Simulation summary

1. 4H-silicon carbide in P6_3mc, No. 186, antisite C on the Si sublattice adjacent to Cl substituting for C, 4H polytype, charge +2, spin 1/2, on the hexagonal site of Si and the quasi-cubic site of C, about Cs symmetry, nucleus: C with 4 Si at 1.88 to 1.89 Å, 4.35 Å from the atom with the most spin, mean of 2 alike: r2SCAN on HSE06 geometries (remark: in a test radical the isotropic part was over 25% off the all-electron value) A_iso(¹³C) 22.9 MHz, ¹³C anisotropic hyperfine parameter b (A∥ = a + 2b) 1.52 MHz
2. diamond (carbon), Be on a lattice site adjacent to a monovacancy, charge -1, spin 1/2, about Cs symmetry, nucleus: C with 4 C at 1.54 to 1.55 Å, 2.45 Å from the atom with the most spin: r2SCAN on HSE06 geometries (remark: in a test radical the isotropic part was over 25% off the all-electron value) A_iso(¹³C) 29.2 MHz, ¹³C anisotropic hyperfine parameter b (A∥ = a + 2b) 4.10 MHz